Computed values

r2SCAN predicts that Zn2AuBa4 [Cmcm] has a local magnetic moment on Au of 0.03 μ_B. r2SCAN+U gives V2O3F [Cmcm] an electron band mass of 12.00 mₑ. r2SCAN predicts that Sc2Hf2Zr5 [C2/m] has a mean atomic volume of 23.3 Å³ per atom. r2SCAN predicts that CuNi2Y3 [P4/mmm] has an imaginary dielectric function ε2 (interband only) at 0.5 eV of 51, an imaginary dielectric function ε2 (interband only) at 0.75 eV of 24, an imaginary dielectric function ε2 (interband only) at 1 eV of 16, an imaginary dielectric function ε2 (interband only) at 1.25 eV of 15, an imaginary dielectric function ε2 (interband only) at 1.5 eV of 12 and an imaginary dielectric function ε2 (interband only) at 2 eV of 8.0. r2SCAN+U gives CrScF5 [P21/c] a local magnetic moment on Cr of 3.06 μ_B. r2SCAN predicts that AcCe3La2N6 [C2/m] has a plasma energy ħω_p of 2.18 eV, a Fermi-surface rms average of vF of 2.34 ×10⁵ m/s, a product of electrical resistivity ρ and carrier mean free path λ of 30.1 ×10⁻¹⁶ Ω m², a minimum plasma energy ħω_p of 1.77 eV, a maximum plasma frequency of 2.51 eV and an electrical resistivity times electron mean free path (ρ·λ) for transport along the best axis of 23.6 ×10⁻¹⁶ Ω m². r2SCAN gives Pt2NbTi [Cmmm] (remark: metallic, and in good metals electrons carry most of the heat) a B/G ratio of 2.10, a longitudinal wave velocity of 5.15 km s⁻¹, a shear wave velocity of 2.78 km s⁻¹, a mean sound velocity vm of 3.10 km s⁻¹, a ΘD of 368 K and a minimum lattice thermal conductivity κ_min of 0.95 W/(m K). r2SCAN gives 4H-CrBaO3 [P63/mmc] an average on-site plus induced spin moment μs per Cr of 1.99 μ_B.